The band of the Si-H stretch of SiH bonded to three Si (one mode per cell) at the reacting site after the step SnH4(g) → SnH3* + H* (at neighbouring atoms of two dimers in one row (bare Si and bare Ge)) on Si(001)-2×1 surface without adsorbates (cell area 2.4 nm²) was studied in rev-vdW-DF2 (remark: the product may have lower forms), where its harmonic frequency equals 2088 cm^-1.

The band of the Si-O stretch of OH bonded to Si (mixed with the bend of OH bonded to Si; motion of the slab's own bonds; the 2nd highest in wavenumber of 3 such; 3 modes per cell) at the reacting site after the step O-H* + SiPh(OMe)3 → O-SiPh(OMe)2* + MeOH on (101) surface of α-cristobalite SiO₂ with 4.9 Q³ silanols/nm² (cell area 1.6 nm²) was studied in r2SCAN+rVV10 (remark: such values missed their lab check in r2SCAN+rVV10; the product may have lower forms), where its intensity-weighted average harmonic wavenumber equals 959 cm^-1 and its harmonic wavenumber after deuteration (H → D) equals 926 cm^-1.

Within PBEsol at r2SCAN's lattice, sodium on the zinc site complexed with silicon on the zinc site in B4 ZnO (charge +1, C1 symmetry, local vibrational mode: the 2nd highest of 4) (remark: its lab check passed, but had no case like this) is found to have a harmonic vibrational frequency of 800 cm^-1.

The band of the N-H stretch of NH bonded to three Hf (one mode per cell) at the reacting site after the step N-H* + HfCl4 → N-HfCl3* + HCl on aminated monoclinic HfO2(001), with 3.8 bridging NH2 and 3.8 bridging OH per nm² (1.1 nm² cell) was studied in PBEsol (remark: such values missed their lab check in r2SCAN+rVV10; the product may have lower forms), where its harmonic frequency equals 3423 cm^-1.

Interstitial H next to interstitial H in 3C-SiC in F-43m (3C polytype, charge 0, Cs symmetry, local vibrational mode: the highest of 5, mainly a stretch of C-H) was studied in PBEsol at r2SCAN's lattice (remark: rough, as the stretch pulls hard on its neighbours), where its harmonic vibrational frequency equals 3049 cm^-1.

The band of the bend of CH bonded to two C and Ru (the 6th highest in wavenumber of 6 such; 2 modes per cell) at the reacting site before the step C5H5* + H* → CpH (earlier: CpH dissociates at a bond to H) on bare Ru(0001) (1.0 nm² cell) was studied in PBEsol (remark: such values missed their lab check in r2SCAN+rVV10), where its intensity-weighted average harmonic wavenumber equals 721 cm^-1.

Within r2SCAN+rVV10, the band of the N-H stretch of hydrogen-bonded NH2 bonded to Hf and Si (the higher in wavenumber of 2 such; one mode per cell) at the reacting site after the step N-HfCl3* + NH3 → N-HfCl2(NH2)* + HCl (earlier: HfCl4 binds at N-H and loses Cl as HCl) on β-Si₃N₄(0001) with surface densities of 6.0 nm⁻² for NH₂ and 6.0 nm⁻² for NH (cell area 1.5 nm²) (remark: such values missed their lab check in r2SCAN+rVV10; the product may have lower forms) is found to have a harmonic frequency of 3365 cm^-1 and a harmonic wavenumber after deuteration (H → D) of 2443 cm^-1.

The band of the symmetric Al-C stretch of CH3 bonded to Al (mixed with the rock of CH3 bonded to Al; one mode per cell) at the reacting site before the step O-H* + O-AlMe2* → (O)2AlMe* + CH4 (earlier: AlMe3 monomer binds at O-H and loses Me as CH4) on InGaZnO₄ (amorphous, surface OH: 6.9 nm⁻²) (cell area 1.2 nm²) was studied in PBEsol (remark: such values missed their lab check in r2SCAN+rVV10; one small patch, and a learned potential made the glass), where its harmonic frequency equals 572 cm^-1.

Oxygen on the phosphorus site complexed with silicon on the gallium site in 3C-GaP (charge 0, Cs symmetry, local vibrational mode: the highest of 6, shared by the defect's Si and O) was studied in r2SCAN, where its harmonic vibrational frequency equals 886 cm^-1, its harmonic wavenumber for a supercell of 64 lattice sites with single-k-point sampling equals 887 cm^-1, its ω_harm (¹⁶O→¹⁸O at defect O) equals 853 cm^-1 and its ω_harm (defect ²⁸Si → ³⁰Si) equals 877 cm^-1.

Within PBEsol, antimony on a lattice site complexed with silicon on a lattice site in alpha-Ge (at the measured lattice, charge +1, C3v symmetry, local vibrational mode: the 2nd highest of 2, mainly a stretch of Sb-Si) is found to have a harmonic wavenumber for a supercell of 64 lattice sites with single-k-point sampling of 350 cm^-1.

The band of the rock of CH3 bonded to Mo and Si (mixed with the rock of CH3 bonded to Si; the highest in wavenumber of 3 such; one mode per cell) at the reacting site after the step SiHMe3 → SiMe3* + H* on uncovered (110) face of molybdenum (cell area 1.1 nm²) was studied in r2SCAN+rVV10 (remark: such values missed their lab check in r2SCAN+rVV10; the product may have lower forms), where its harmonic frequency equals 848 cm^-1 and its harmonic wavenumber after deuteration (H → D) equals 685 cm^-1.

Within rev-vdW-DF2, the band of the symmetric N-C stretch of CH3 bonded to N (one mode per cell) at the reacting site after the step SiMe3(NMe2) → SiMe3* + NMe2* on bare hexagonal La2O3(0001) (1.2 nm² cell) (remark: such values missed their lab check in r2SCAN+rVV10; the product may have lower forms) is found to have a harmonic frequency of 886 cm^-1.

Within rev-vdW-DF2, the band of the antisymmetric deformation of CH3 bonded to Si (mixed with the antisymmetric deformation of CH3 bonded to N; 7 modes per cell) at the reacting site after the step SiMe3(NMe2) → SiMe3* + NMe2* on bare InP(110) (1.5 nm² cell) (remark: the product may have lower forms) is found to have an intensity-weighted average harmonic wavenumber of 1395 cm^-1.

Within RPBE at r2SCAN's lattice, an oxygen interstitial complexed with an oxygen interstitial in bixbyite Y₂O₃ (charge 0, C1 symmetry, local vibrational mode: the 2nd highest of 2, mainly a stretch of O-O) (remark: its lab check passed, but had no case like this) is found to have a harmonic vibrational frequency of 876 cm^-1.

Tungsten on the hafnium site complexed with an interstitial hydrogen atom in ordered Hf₀.₅Zr₀.₅O₂ in Pc, no. 7 (polar orthorhombic phase, Hf and Zr in alternate (001) planes, charge +1, C1 symmetry, local vibrational mode: the highest of 3, mainly a stretch of O-H) was studied in HSE06 at r2SCAN's lattice, where its harmonic vibrational frequency equals 3641 cm^-1.

Within HSE06, carbon on the sulfur site complexed with carbon on the sulfur site in tungstenite (WS₂) in P6₃/mmc, no. 194 (2H polytype, at the measured lattice, charge 0, D3h symmetry, local vibrational mode: the highest of 5, shared by the defect's C and C, 2-fold degenerate) is found to have a harmonic vibrational frequency of 731 cm^-1.

The band of the bend of CH bonded to two C and W (mixed with the C-C stretch of CH bonded to two C and W; bend of CH bonded to two C and two W; the 3rd highest in wavenumber of 7 such; one mode per cell) at the reacting site after the step aniline → NHPh* + H* (aniline dissociates at a bond to H) on uncovered (110) face of tungsten (cell area 1.1 nm²) was studied in rev-vdW-DF2 (remark: such values missed their lab check in r2SCAN+rVV10; the product may have lower forms), where its harmonic frequency equals 1052 cm^-1.

Carbon on the arsenic site in cubic BAs in F4̄3m, no. 216 (charge -1, Td symmetry, local vibrational mode: the 4th highest of 4, 3-fold degenerate, in a phonon gap) was studied in r2SCAN (remark: its lab check passed, but had no case like this), where its harmonic vibrational frequency equals 429 cm^-1 and its vibrational frequency in the harmonic approximation with the defect's C labelled as ¹³C rather than ¹²C equals 423 cm^-1.

Within r2SCAN+rVV10, a gain peak (mostly the C-C stretch of CH bonded to two C and Pt) in the infrared difference spectrum (after less before, reacting groups only, field normal to the surface, 20 cm-1 line width) of the step Pt(MeCp)Me3 → C9H15Pt* + H* (Pt(MeCp)Me3 dissociates at a C-H bond of the ring's methyl) on uncovered (111) face of iridium (cell area 1.0 nm²) (remark: such values missed their lab check in r2SCAN+rVV10; the product may have lower forms) is found to have a harmonic frequency of 1392 cm^-1.

Within PBEsol at r2SCAN's lattice, boron on the gallium site complexed with sulfur on the nitrogen site in hexagonal GaN (charge +1, Cs symmetry, local vibrational mode: the 2nd highest of 8) is found to have a harmonic vibrational frequency of 792 cm^-1.

Within rev-vdW-DF2, the band of the rock of CH3 bonded to N (the highest in wavenumber of 3 such; one mode per cell) at the reacting site after the step SiMe3(NMe2) → SiMe3* + NMe2* on bare (100) surface of MgO (cell area 1.4 nm²) (remark: such values missed their lab check in r2SCAN+rVV10; the product may have lower forms) is found to have a harmonic frequency of 1188 cm^-1.

Within PBEsol, the band of the skeletal bend at CH bonded to two C (mixed with the bend of CH bonded to two C; the higher in wavenumber of 2 such; one mode per cell) at the reacting site after the step RuCp2 → Ru(C5H5)* + C5H5* on bare Al(111) (1.1 nm² cell) (remark: such values missed their lab check in r2SCAN+rVV10; the product may have lower forms) is found to have a harmonic frequency of 801 cm^-1.

Within HSE06 at r2SCAN's lattice, B on Ga's site next to Mg on Ga's site in zinc-blende GaAs in F-43m (charge -1, Cs symmetry, local vibrational mode: the highest of 6) is found to have a harmonic wavenumber for a supercell of 64 lattice sites with single-k-point sampling of 558 cm^-1.

The band of the rock of CH3 bonded to C (mixed with the rock of CH2 bonded to C and N; one mode per cell) at the reacting site after the step Si-H* + Hf(NEtMe)4 → Si-Hf(NEtMe)3* + HNEtMe on hydrogen-terminated Si₀.₅Ge₀.₅(100) (2×1 reconstruction, one hydrogen atom at each end of every dimer) (cell area 1.2 nm²) was studied in rev-vdW-DF2 (remark: one random arrangement of the alloy; the product may have lower forms), where its harmonic frequency equals 771 cm^-1.